Formula & Symmetry & Case & Theory & Remark & Result \\
\hline
gas-phase reaction ZrCl3(Me-amd) → ZrCl3 + Me-amd & - & Me-amd: N,N'-dimethylacetamidinato & ωB97M(2)//PBE0-D3(BJ) & not checked against measurements & bond dissociation enthalpy at 298 K 466.3 kJ/mol \\
TaO⁺ formation from gas-phase TaOBr (e⁻ + TaOBr → TaO⁺ + Br + 2e⁻) & - & - & r2SCAN-D4//ωB97X-D3(BJ) & not checked against measurements; a ground state's spin is unsure & thermochemical threshold energy at 0 K 11.81 eV \\
NH₂/H-terminated AlN(101̄0), with one NH₂ per surface Al and one H per surface N & - & reaction N-H* + Hf(NEtMe)4 → N-Hf(NEtMe)3* + HNEtMe (first ligand exchange), 0.93 nm² simulation cell & r2SCAN+rVV10 & crowded by its periodic images & H-N distance at the transition state (a bond that the reaction forms) 1.31 Å; Hf-N distance at the transition state (a bond that the reaction forms) 2.37 Å; N-H distance at the transition state (a bond that the reaction breaks) 1.32 Å; Hf-N distance at the transition state (a bond that the reaction breaks) 2.24 Å; lower bound on the transition state's imaginary frequency 1267 cm-1 \\
ScCu₂Si₂ & I4/mmm & - & GGA-PBEsol & not checked against measurements & Fermi surface area summed over both spins 17.2 Å⁻²; mean Fermi velocity 7.30 ×10⁵ m/s; density of states at the Fermi level 0.221 states/(eV atom) \\
an adlayer of NH on Al/Ru-terminated RuAl(110) & - & 1.01 nm² cell & RPBE//rev-vdW-DF2 & not checked against measurements & mean formation energy per adsorbate (12.8 per nm², against NH3(g) and H2(g)) 0.47 eV \\
Ni5Al3 & Cmmm & interstitial Cl, with the a axis shorter than b & r²SCAN & a host atom left its site as it relaxed & relaxation volume (192-site supercell) 24.8 Å³; distance from the defect atom to the nearest Ni atom 2.12 Å; Bader charge of the Cl defect atom -0.95 e \\
gas-phase dissociation HfF(NMe2)3⁻ → Hf(NMe2)3 + F⁻ & - & - & ωB97M-V//ωB97X-D3(BJ) & not checked against measurements; the ion is at best metastable & dissociation energy at 0 K 3.22 eV \\
clean (0001) face of Al₂O₃ in the alpha phase & - & C atom (bonded to 3 H and Ga, and to Al of the surface) of intact adsorbed GaMe3, at a coverage of 0.73/nm² & HSE06 ΔSCF on r2SCAN+rVV10 geometries & its lab check passed, but had no case like this; at best metastable, as a reacted form is lower & core-level C 1s binding energy (from the vacuum level of the adsorbate-free surface, calibrated to one measured line) 289.62 eV \\
BCl₃ adsorbed on silicon (100)-(2×1) terminated with one H per dimer atom & - & intact molecule, surface coverage 0.85 nm^-2 & RPBE-D3//r2SCAN+rVV10 & not checked against measurements & adsorption energy (negative if bound) -0.25 eV \\
gas-phase abstraction pathway from SiBr₄ + CH₃ to SiBr₃ + CH₃Br & - & - & ωB97X-D3(BJ) & - & activation entropy at 298 K and 1 bar (from separated reactants, doublet path) -119.0 J/(mol K); zero-point contribution to the activation enthalpy (from separated reactants, doublet path) 12.8 kJ/mol \\
gaseous NbCl3 & - & 10 Pa in 100 Pa N₂ & unimolecular rate theory on PBE0-D3(BJ) & the same calculation in ωB97M-V missed its lab check on main-group rates & log10 of an upper bound on the total one-step unimolecular decomposition rate in s⁻¹ (100 °C) -43.8; log10 of an upper bound on the total one-step unimolecular decomposition rate in s⁻¹ (200 °C) -31.8; log10 of an upper bound on the total one-step unimolecular decomposition rate in s⁻¹ (300 °C) -24.1; log10 of an upper bound on the total one-step unimolecular decomposition rate in s⁻¹ (400 °C) -18.8 \\
wurtzite-type GaN substituted with zinc on 6.25% of the cation sites and compensating nitrogen vacancies on 2.08% of the nitrogen sites & - & cell and ions relaxed to zero stress, single Ga₄₅Zn₃N₄₇ SQS cell & LDA & not checked against measurements & lattice constant a 3.164 Å; lattice constant c 5.153 Å \\
single Ti atom on unsupported graphene with a six-carbon pore, one hexagon in size, whose 6 pore-edge atoms are substituted by N & - & - & r2SCAN+rVV10 & this method missed its lab check & binding energy (at its deepest site, against the free atom, positive if bound) 6.58 eV; energy relative to bulk Ti (at its deepest site) -1.71 eV; energy relative to an adatom on the pristine sheet (at its deepest site) -5.08 eV \\
Cu & Fm-3m & free-standing 0.89 nm thick (100) film, 5 atomic layers, 300 K, current along [011] & PBEsol on rescaled r2SCAN geometries & not checked against measurements & ballistic conductance per width (Fermi level shifted by -0.2 eV) 12.4 G₀/nm; ballistic conductance per width (Fermi level shifted by -0.1 eV) 12.6 G₀/nm; ballistic conductance per width (Fermi level shifted by +0.1 eV) 13.7 G₀/nm; ballistic conductance per width (Fermi level shifted by +0.2 eV) 14.1 G₀/nm \\
O₂ adsorbate on chlorinated P2_1/c HfO₂(1̄11), 2.3 terminal and 6.9 bridging Cl nm⁻² & - & intact molecule, surface coverage 0.76 nm^-2 & r2SCAN+rVV10 & - & deformation energy of the surface 0.00 eV; deformation energy of the adsorbate 0.00 eV; interaction energy of the deformed adsorbate and surface -0.13 eV; nonlocal dispersion term of the adsorption energy -0.09 eV; zero-point energy change on adsorption 0.01 eV; highest harmonic wavenumber of the adsorbate 1624 cm-1 \\
Ru (0001), bare & - & benzenethiol adsorbed, 1.01 nm² periodic slab model & transition-state theory on r2SCAN+rVV10 & - & Arrhenius activation energy of molecular desorption (250 °C) 3.67 eV; log10 of the prefactor of molecular desorption in s⁻¹ (250 °C) 19.5; log10 of the rate constant of molecular desorption in s⁻¹ (150 °C) -24.2; log10 of the rate constant of molecular desorption in s⁻¹ (250 °C) -15.9; log10 of the rate constant of molecular desorption in s⁻¹ (350 °C) -10.2; log10 of the rate constant of molecular desorption in s⁻¹ (450 °C) -6.1 \\
4H-silicon carbide & - & Ti at an interstitial site (Tiᵢ), 4H polytype, charge +3, spin 1/2, about Cs symmetry, nucleus: Ti with 6 C at 1.96 to 2.42 Å and 6 Si at 2.23 to 2.54 Å, part of the defect and with the most spin & r2SCAN on HSE06 geometries & transition-metal guests' couplings missed their lab check; a mean over unlike nuclei or directions; much of the isotropic part may be the PAW potential's error; the orbital term is left out, and may be large; in a test radical the isotropic part was over 25% off the all-electron value & isotropic ⁴⁷Ti hyperfine coupling a 12.8 MHz \\
perovskite cell of 8 CaTiO₃ units with co-substitution of 1 Ca by Y and 1 Ti by Al & - & P1, one SQS, σij = 0 & r2SCAN+rVV10 & not checked against measurements & mean bond length of Ca 2.458 Å; shortest bond of Ca 2.310 Å; effective coordination number of Ca 7.6; largest displacement of Ca from its ideal site 0.25 Å; mean bond length of Y 2.386 Å; shortest bond of Y 2.292 Å \\
amorphous Si₃N₄ surface with 4.3 NH₂ and 4.3 NH groups per nm² & - & intact adsorbed AlCl3, at a coverage of 0.86/nm² & r2SCAN on r2SCAN+rVV10 geometries & one small patch, and a learned potential made the glass; the surface is metastable, as it has a lower form & shift of the vacuum level by the adsorbate (relative to the adsorbate-free surface) 1.59 eV \\
hydroxylated α-cristobalite SiO₂(101) (single silanols, 4.9 OH/nm²) & - & Hf atom (in C7H12HfNO2; bonded to 2 O, N and 5 C, and to O of the surface) of the adsorbed product of the step O-Hf(C5H5)(NMe2)2* + H2O2 → O-Hf(C5H5)(NMe2)(OOH)* + HNMe2 (earlier: HfCp(NMe2)3 binds at O-H and loses NMe2 as HNMe2), at a coverage of 0.61/nm² & r2SCAN on r2SCAN+rVV10 geometries & the product may have lower forms & Bader charge of Hf (ground state) 2.40 e; Bader charge of Hf (with the core hole, counting its charge) 2.41 e; adsorbate's gain of Bader electrons with the core hole (which overstates the charge transfer) 0.20 \\
clean Si0.5Ge0.5(001)-2×1, strained to the lattice of Si (−2.0%) & - & reaction SiH3CH3(g) → SiH2CH3* + H* (dissociative adsorption) at the two atoms of one dimer (bare Ge and bare Ge), 2.36 nm² cell & HSE06-D3(BJ)//r2SCAN+rVV10 & not checked against measurements; one random arrangement of the alloy & adsorption energy before reaction (negative if bound) -0.64 eV; reaction energy (from the separated reactants to the product) -1.70 eV \\
Pt₂Al & Pnma & - & rev-vdW-DF2 & - & volume 15 Å³ per atom \\
SnCl₂(OH₂) → SnCl(OH₂) + Cl (gas phase) & - & - & PBE0-D3(BJ)//ωB97X-D3(BJ) & not checked against measurements & bond dissociation energy at 0 K 4.15 eV \\
acid–base equilibrium [Ru(C₃H₄N₂)(H₂O)₅]²⁺ ⇌ H⁺ + [Ru(C₃H₄N₂)(OH)(H₂O)₄]⁺ in aqueous medium & - & ligand, in any protonation state: pyrazole & r2SCAN-D4/SMD//B3LYP-D4 with 12 explicit outer waters & the same calculation in ωB97M-V/SMD missed its lab check; the method's mean absolute error on like measurements is 2.6 log units & pKa at 25 °C 5.1 \\